Computed values

Li2NbSe2 [P-4m2, #115]; LDA; DOS within ~0.2 eV of EF: 0.739 states/eV per atom
Ru [Im-3m, #229]; LDA; DOS within ~0.2 eV of EF: 1.867 states/eV per atom; mean Fermi speed: 3.818 10⁵ m/s
HfNiSi4 [R-3m]; GGA-PBE; DOS within ~0.2 eV of EF: 0.342 states/eV per atom
Bi [P4/nmm], at 0.5 GPa; optB88-vdW; DOS within ~0.2 eV of EF: 0.596 states/eV per atom
NiCu [Pm-3m, #221], in the NiAl lattice; GGA-PBE (remark: doubtful); DOS within ~0.2 eV of EF: 1.325 states/eV per atom; spin polarization P close to the Fermi level: -57.45 %
TaSbSe5 [I4mm, #107], under 20 GPa pressure; r2SCAN+rVV10; DOS within ~0.2 eV of EF: 0.525 states/eV per atom
NbCoNi2Al2 [Amm2, #38]; AM05; DOS within ~0.2 eV of EF: 0.580 states/eV per atom
MnCoNi6 [P4/mmm, #123], +3% (001) biaxial strain; GGA-PBE; DOS within ~0.2 eV of EF: 1.195 states/eV per atom; spin polarization P close to the Fermi level: -67.58 %; maximum site-projected spin moment: 3.361 μB; E_strained − E_unstrained: 14.23 meV atom⁻¹; average in-plane normal stress (+ tensile, − compressive): 6.290 GPa
SrAl2GeO6 [P4/mmm], at 2 GPa; LDA+SOC; DOS within ~0.2 eV of EF: 0.636 states/eV per atom
HfTiN [Cmmm], +3% biaxial strain in the (001) plane; rVV10; DOS within ~0.2 eV of EF: 0.467 states/eV per atom
MnFePdNi [Cmmm], at 1.5 GPa; r²SCAN; DOS within ~0.2 eV of EF: 0.611 states/eV per atom; spin polarization P close to the Fermi level: -20.62 %; maximum site-projected spin moment: 2.917 μB
ScBN2 [Pmmn, #59]; GGA-PBE; DOS within ~0.2 eV of EF: 0.136 states/eV per atom
VMn [Pm-3m, #221]; GGA-PBE; DOS within ~0.2 eV of EF: 0.362 states/eV per atom; mean Fermi speed: 4.943 10⁵ m/s; direction-averaged Drude plasma frequency: 4.706 eV; ⟨ρλ⟩ (orientational average): 13.44 10⁻¹⁶ Ω m²
L12 FePd3 [Pm-3m, #221]; GGA-PBE; DOS within ~0.2 eV of EF: 0.915 states/eV per atom; mean Fermi speed: 2.941 10⁵ m/s; spin polarization P close to the Fermi level: -50.33 %; maximum site-projected spin moment: 3.292 μB; direction-averaged Drude plasma frequency: 5.387 eV; ⟨ρλ⟩ (orientational average): 12.36 10⁻¹⁶ Ω m² [expt.: ordered moment = 2.7 μB (Cu3Au type, for Fe)]
LaMg [Pm-3m, #221], in the LaZn lattice; revPBE; DOS within ~0.2 eV of EF: 0.892 states/eV per atom; mean Fermi speed: 4.472 10⁵ m/s
Sr2ZrNbO6 [P4/mmm], started as P4mm; GGA-PBE; DOS within ~0.2 eV of EF: 0.228 states/eV per atom; energy relative to the P4/mmm phase: -1.70 meV atom⁻¹